WNbSi4 [C2/m], Ta substituting for Nb, 1 in 6 | r²SCAN (remark: doubtful: it includes the strain energy of another functional's geometry) | substitution energy 0.15 eV
CaWO$_{4}$ [I4$_{1}$/a], Mo dopant on a W site, 1 of 4 replaced | rSCAN (remark: doubtful: it includes the strain energy of another functional's geometry) | substitution energy 0.35 eV
ordered SnS$_{1.5}$Te$_{0.5}$ [P3m1], Se dopant on a Te site, 1 of 4 replaced | PET-OMat-S (machine-learned potential) (remark: doubtful: it includes the strain energy of another functional's geometry) | substitution energy -0.60 eV
C15 NbCr$_{2}$ [Fd$\bar{3}$m], Mo dopant on a Nb site, 1 of 8 replaced | DFT-LDA (remark: doubtful: it includes the strain energy of another functional's geometry) | substitution energy 0.45 eV